Computed values

Within DD-RSH-CAM, gold substituting for aluminum (Au_Al) in AlGa3P4 (P-43m, no. 215) (ordered phase of the alloy) is found to have a minimum Au–P interatomic distance in charge state +1 of 2.44 Å, a displacement of Au from the lattice site in charge state +1 of 0.01 Å, a minimum Au–P interatomic distance in charge state 0 of 2.39 Å, a displacement of Au from the lattice site in charge state 0 of 0.15 Å, a minimum Au–P interatomic distance in charge state -1 of 2.41 Å and a displacement of Au from the lattice site in charge state -1 of 0.02 Å.